crystal, case, theory, remark, result
bare (110) face of Mo, "one impact of a neutral 25 eV H atom, incidence ⊥ surface, top-layer Mo 0.87 Å off the incident axis, another Mo 0.84 Å off it at depth 2.1 Å, slab T = 0 K, depth from the top host atom (+ below, − above)", r2SCAN molecular dynamics, "one trajectory, not a mean; leaves out the loss to the electrons, which may be larger", projectile kinetic energy at 5.6 fs 25.87 eV; projectile kinetic energy at 6.5 fs 25.29 eV; projectile kinetic energy at 17.6 fs 2.34 eV; projectile kinetic energy at 30.5 fs 15.86 eV; projectile kinetic energy at 43.9 fs 18.31 eV; projectile kinetic energy at 56 fs 23.84 eV
bare Si(100) p(2x2) slab with tilted dimers, "one impact of a neutral 25 eV Xe atom, θi = 0° from the normal, aim point 0.1 Å off the topmost Si, impact parameter b = 0.10 Å (top Si) and 1.82 Å (Si, 1.4 Å deep), T_slab = 0 K, depth = 0 at the topmost host atom, positive downward", r2SCAN molecular dynamics, "one trajectory, not a mean", projectile kinetic energy at 1.3 fs 25.00 eV; projectile kinetic energy at 11.6 fs 24.89 eV; projectile kinetic energy at 22.4 fs 24.29 eV; projectile kinetic energy at 33.4 fs 22.58 eV; projectile kinetic energy at 45.1 fs 17.64 eV; projectile kinetic energy at 47.6 fs 16.07 eV
"β-Si3N4(0001) with 6.0 NH2 and 6.0 NH per nm², after 4.0 exchanges per nm² of NH2 for Cl", "one impact of a neutral 25 eV Ar atom, incident along the normal, aimed at a point 0.1 Å from the highest Si atom, on a line that passes 0.53 Å from H 0.8 Å above the top and 0.93 Å from N at the top, slab at 0 K, depths below the host's highest atom, negative above it", r2SCAN molecular dynamics, "the total energy wasn't well conserved; one trajectory, not a mean", projectile kinetic energy at 1.2 fs 25.01 eV; projectile kinetic energy at 7.1 fs 24.95 eV; projectile kinetic energy at 13 fs 24.18 eV; projectile kinetic energy at 18.9 fs 20.24 eV; projectile kinetic energy at 24.8 fs 14.34 eV; projectile kinetic energy at 26.3 fs 13.12 eV
bare (110) face of W, "one impact of a neutral 25 eV H atom, incidence ⊥ surface, top-layer W 0.87 Å off the incident axis, another W 0.84 Å off it at depth 2.1 Å, slab T = 0 K, depth from the top host atom (+ below, − above)", r2SCAN molecular dynamics, "one trajectory, not a mean; leaves out the loss to the electrons, which may be larger", projectile kinetic energy at 5.6 fs 25.82 eV; projectile kinetic energy at 6.5 fs 25.66 eV; projectile kinetic energy at 18.3 fs 23.33 eV; projectile kinetic energy at 31.6 fs 21.50 eV; projectile kinetic energy at 37.7 fs 3.18 eV; projectile kinetic energy at 43.8 fs 20.79 eV
MgO(100) surface without adsorbates, "one impact of a neutral 25 eV Ar atom, 0° incidence (along the surface normal), flight line 1.09 Å from O and 1.11 Å from Mg in the top plane, slab temperature 0 K, depth = distance below the highest host atom, negative if above", r2SCAN molecular dynamics, "the total energy wasn't well conserved; one trajectory, not a mean", projectile kinetic energy at 38.1 fs 1.92 eV; projectile kinetic energy at 79 fs 0.04 eV; projectile kinetic energy at 129.9 fs 4.53 eV; projectile kinetic energy at 154.5 fs 6.81 eV; projectile kinetic energy at 165.7 fs 6.97 eV; projectile kinetic energy at 188.1 fs 6.95 eV
SiO2 (α-cristobalite) (101) with 2.4 (CH3)3SiO– and 2.4 OH per nm², "one impact of a neutral 50 eV Ar atom, incident along the normal, on a line that passes 1.79 Å from H 0.4 Å above the top and 1.19 Å from H 0.1 Å below the top, slab at 0 K, depths below the host's highest atom, negative above it", r2SCAN molecular dynamics, "one trajectory, not a mean", projectile kinetic energy at 0.8 fs 50.02 eV; projectile kinetic energy at 5 fs 49.91 eV; projectile kinetic energy at 9.2 fs 49.36 eV; projectile kinetic energy at 13.4 fs 47.77 eV; projectile kinetic energy at 17.7 fs 45.53 eV; projectile kinetic energy at 22 fs 44.44 eV
ML WSe2, "one impact of a neutral 25 eV Ar atom, incidence: normal, aim offset: 0.1 Å from center of widest top-layer gap, impact parameters: 1.81 Å (Se, top) and 1.94 Å (Se, top), slab: 0 K, depth origin: highest host atom (negative = above)", r2SCAN molecular dynamics, "one trajectory, not a mean", projectile kinetic energy at 38.2 fs 4.01 eV; projectile kinetic energy at 81.4 fs 0.35 eV; projectile kinetic energy at 114.5 fs 1.45 eV; projectile kinetic energy at 135.7 fs 2.92 eV; projectile kinetic energy at 165.3 fs 4.82 eV; projectile kinetic energy at 178.7 fs 4.89 eV
unterminated amorphous InGaZnO4, "one impact of a neutral 15 eV Ar atom, perpendicular impact on a slab at 0 K, lateral offsets of 0.86 Å from O lying 2.0 Å below the uppermost host atom and 1.02 Å from Zn lying 2.0 Å below it, depth negative above that atom", r2SCAN molecular dynamics, "the total energy wasn't well conserved; one trajectory, not a mean; a learned potential made the glass", projectile kinetic energy at 64.7 fs 2.45 eV; projectile kinetic energy at 82.7 fs 3.20 eV; projectile kinetic energy at 100.7 fs 3.22 eV; projectile kinetic energy at 118.7 fs 3.22 eV; projectile kinetic energy at 136.7 fs 3.20 eV